C substitution for Si at the (110) TB in MnP-type NiSi, substituting on the most open Si site, one solute atom per 0.68 nm²
functional: r2SCAN
remark: not checked against measurements
segregation energy E_seg (zero: solute substituting in bulk NiSi, negative: bound): 0.18 eV